Calculated properties

[HSE06 hybrid DFT] β-Si3N4 [P63/m], B on Si's site next to C on N's site, charge -1, spin 1/2, on the N site with 3 Si at a mean 1.73 Å, about Cs symmetry, nucleus: N with 3 Si at 1.72 to 1.74 Å, 2.92 Å from the atom with the most spin, mean of 2 alike: principal component of A(¹⁴N) with the smallest absolute value = 1.96 MHz, intermediate-magnitude principal value of the ¹⁴N hyperfine tensor = 2.01 MHz, principal ¹⁴N hyperfine coupling constant of largest magnitude = 4.29 MHz, part of the ¹⁴N hyperfine constant a_iso due to core-electron spin polarization = -0.54 MHz
[HSE06 hybrid DFT] wurtzite GaN [No. 186], H-vacancy pair (H(i)–Va(Ga)), charge -1, spin 1/2, about C1 symmetry, nucleus: N with 3 Ga at 1.93 to 1.94 Å, with the most spin: principal component of A(¹⁴N) with the smallest absolute value = -2.46 MHz, intermediate-magnitude principal value of the ¹⁴N hyperfine tensor = -2.53 MHz, principal ¹⁴N hyperfine coupling constant of largest magnitude = 112 MHz, part of the ¹⁴N hyperfine constant a_iso due to core-electron spin polarization = -39.0 MHz
[HSE06 hybrid DFT] wurtzite AlN [No. 186], C-for-N substitution (CN), charge +2, spin 1/2, about Cs symmetry, nucleus: N with 1 C at 1.59 Å and 3 Al at 1.81 to 2.01 Å, 1.59 Å from the atom with the most spin (remark: this charge is never the stable one; the ground state is unsure): principal component of A(¹⁴N) with the smallest absolute value = -3.19 MHz, intermediate-magnitude principal value of the ¹⁴N hyperfine tensor = -3.97 MHz, principal ¹⁴N hyperfine coupling constant of largest magnitude = 12.9 MHz, part of the ¹⁴N hyperfine constant a_iso due to core-electron spin polarization = -4.68 MHz